Computed values

When C26H22Ag2F14O4S2 in P-1 is calculated with r2SCAN+rVV10, the C24 is 3.7 GPa, the C25 is 1.6 GPa, the C26 is -2.2 GPa, the C34 is 1.3 GPa, the C35 is 2.2 GPa and the C36 is 2.6 GPa.
We ran r2SCAN on Y6Mg5Al in Cmmm and found that its C44 is 51.4 GPa, its C55 is 50.7 GPa and its C66 is 14.6 GPa.